First-principles data

Within HISS, interstitial oxygen near the interface between amorphous Al2O3 and the underlying amorphous InGa3Zn2O8 (1.6 Å into the amorphous InGa3Zn2O8 from interface 2, bonded to 1 O at charge +2, bonded to 2 Ga + 1 Zn at charge -2) (remark: one site in one model; the same calculation in HSE06 missed its lab check) is found to have an Et − Ev (+1/0), a-InGa3Zn2O8 of 2.09 eV.
Within HSE06, O vacancy with 2 added H atoms near the amorphous HfO2/amorphous InGa3Zn2O8 interface (1.4 Å into the amorphous InGa3Zn2O8 from interface 1) (remark: one site in one model; a metastable level; the glass itself may hold the carrier; the passivant doesn't stay bonded at the defect; includes a wider rearrangement of the stack; this method missed its lab check) is found to have an Et − Ev (+3/+2), a-InGa3Zn2O8 of 0.98 eV and an Et − Ev (+1/0), a-InGa3Zn2O8 of 2.39 eV.